r²SCAN run on monoclinic Ba₂Sc₂(B₂O₅)(BO₃)₂ (C2/c), temperature: 300 K finished: frequency below which heat is carried (90%) = 271 cm-1
r²SCAN run on tetragonal PuIrIn₅ (P4/mmm), 193Ir Mössbauer effect finished: quadrupole splitting (Ir) = -0.21 mm/s, field gradient Vzz (Ir) = -1.36 ×10²¹ V/m², field gradient's asymmetry (Ir) = 0.00
r²SCAN run on hexagonal La₂PdAuGe₂ (P-6m2) finished: field gradient Vzz (Au) = 34.0 ×10²¹ V/m², field gradient's asymmetry (Au) = 0.00, quadrupole coupling size (Au) = 450 MHz, highest NQR line (Au) = 225 MHz
r2SCAN+rVV10 run on cubic InSb (111)A/rhombohedral ZnTiO₃ (0001) finished: interface dipole = 0.27 eV
r2SCAN with HSE06 band edges run on rhombohedral KErO₂ (R-3m), C_O center, at the allowed chemical potentials that minimize its formation energy (remark: further charges may be stable) finished: formation energy with Fermi level at valence band top (charge +2) = 0.36 eV
r²SCAN run on hexagonal Sc₂CoAl₃ (P6₃/mmc) finished: mean spins by Hirshfeld partitioning (Co) = 0.56 μB
r²SCAN run on rhombohedral Be₂(BO₃)F (R-3c), temperature: 600 K finished: lattice thermal conductivity = 7.0 W/(m K), isotopically pure lattice thermal conductivity = 7.1 W/(m K), lattice thermal conductivity in 100 nm grains = 6.7 W/(m K), lattice thermal diffusivity = 2.1 mm²/s, heat capacity weighted anharmonic linewidth percent of frequency = 3.0
r²SCAN run on tetragonal Zr₂MnFe (P4/mmm) finished: elastic constant (C44) = 32.6 GPa